DFT results

With BEEF-vdW on rev-vdW-DF2 geometries, we obtain for an ordered monolayer of the phosphonic acid C8H19O3P (R-PO(OH)2 → RPO3H* + H*, R = octyl, H* on a surface anion) on clean RuO2(110) surface (2.55 molecules/nm², 1 per cell) (remark: not checked against measurements; r2SCAN+rVV10's magnetism here may be an artefact) a substrate work function before coating of 5.78 eV. With HSE06 ΔSCF on HSE06+D3(BJ) geometries, we obtain for a Hf atom (bonded to 6 O at 1.96 to 2.30 Å; 1.9 Å from the defect's centre; 2.2 Å into the amorphous HfO2 from the interface) at an O vacancy (charge +2; 1.1 Å into the amorphous HfO2 from the interface) in a stack of a-HfO2/1L-MoS2 heterostructure (remark: atoms' shifts narrowly missed their lab check; one small model of the interface; the defect has rebonded away from its first site; the frozen core made Hf's shifts 21% too large in test molecules) a Hf 4f core-level shift relative to the same atom in the defect-free structure of 0.97 eV. Calculations on B_{Ga}–Zn_{Ga} in GaN (lowest-energy configuration for each charge state) with DD-r²SCAN (remark: not checked against measurements) yield a V_rel (q = -1, EF = VBM) of -11.1 Å^3, a relaxation volume in charge state -1 with the Fermi level at the conduction band minimum of -17.1 Å^3, a strain derivative of the defect formation energy, dE_f/dε, for biaxial tension in the (001) plane, q = -1, EF at the VBM of 245 meV/%, a dE_f/dε for uniaxial stress ∥ [100] (ε > 0 in tension, q = -1, EF = E_VBM, min. over orientations) of 69 meV/% and a maximum strain derivative of the defect formation energy over orientations, uniaxial tension along [100], charge state -1, Fermi level at the VBM of 92 meV/%. Calculations on Cu on W's site in amorphous W50Si20N30 (mean over sites) with RPBE on r²SCAN geometries (remark: not checked against measurements; a learned potential made the glass; some hops differ from the host atom's; only 2 sites gave a value; sites were chosen for an easy hop of the host's atom) yield an impurity–vacancy binding energy with a neighboring V_W (positive values mean attraction) of 0.08 eV. Calculations on As_{Ge}–Si_{Ge} in rutile GeO2 (charge -1, atom: Si with 6 O at 1.74 to 1.87 Å, part of the defect) with HSE06 ΔSCF on r²SCAN geometries (remark: such values missed their lab check; the frozen core may make Si's shifts 10 to 20% too large) yield a Si 2p core-level binding energy shift relative to substitutional Si on the Ge site in charge state 0 of -0.63 eV. Calculations on the etch step CCl4(g) → CCl3 (near the surface, with no covalent bond to it) + Cl (on 2 Zr), where the CCl3 is held as a cation (CCl4 breaking its C-Cl bond) on ZrO2(001) (monoclinic phase, bare surface) (1.07 nm² supercell) with transition-state theory on HSE06-D3(BJ)//r²SCAN+rVV10 (remark: not checked against measurements; the saddle may be that of another motion; the surface is metastable, as it has a lower form) yield a log10 of the gas-surface reaction rate per open site in s⁻¹ at 1 Torr and 25 °C, gas phase as the initial state of -4.0, a log10 of the gas-surface reaction rate per open site in s⁻¹ at 1 Torr and 250 °C, gas phase as the initial state of -1.5, a log10 of the gas-surface reaction rate per open site in s⁻¹ at 1 Torr and 600 °C, gas phase as the initial state of -0.1, a base-10 logarithm of the forward rate constant in s⁻¹ at 25 °C, with the adsorbed state as the initial state of -3.4, a base-10 logarithm of the forward rate constant in s⁻¹ at 250 °C, with the adsorbed state as the initial state of 3.5 and a base-10 logarithm of the forward rate constant in s⁻¹ at 600 °C, with the adsorbed state as the initial state of 7.1. With BEEF-vdW on rev-vdW-DF2 geometries, we obtain for an ordered monolayer of the thiol C7H8S (R-SH → RS* + ½ H2, R = benzyl) on clean TiN(100) surface (remark: not checked against measurements; a small difference, which magnifies errors) a grafting energy per additional molecule between grafting densities of 3.20 and 3.74 nm⁻² (negative = favourable) of -0.7 eV and a grafting energy per additional molecule between grafting densities of 3.74 and 4.48 nm⁻² (negative = favourable) of -0.8 eV. Calculations on the aqueous cleavage of the Si-H bond of Si(CH3)3-H (a cluster model of hydrogen-rich SiC or SiCO) by water (+3 explicit H2O, pure H2O, direct, no adduct) with ωB97M-V/SMD//B3LYP-D4 (remark: this method missed its lab check) yield a relative Gibbs energy of the pre-reactive complex (25 °C, separated reactants as zero) of 20.4 kJ mol⁻¹, a ΔG(TS1) vs. separated reactants (Si-O forms, Si-H breaks, 25 °C) of 155.6 kJ mol⁻¹, a relative Gibbs energy ΔG of the intermediate (bond cleaved, incoming group bound to the central atom, 25 °C, separated reactants as zero) of 147.1 kJ mol⁻¹, a Gibbs free energy of the second transition state (H transfer) relative to the separated reactants at 25 °C of 164.2 kJ mol⁻¹ and a ΔG of the product complex vs. separated reactants (25 °C) of -60.0 kJ mol⁻¹.